DFT results

GGA-PBEsol gives Rh3Hf2Sc (P4/mmm, No. 123) an energy of formation of -0.89 eV/atom. LDA gives CdGePBi (I212121, No. 24) an energy of formation of 0.11 eV/atom.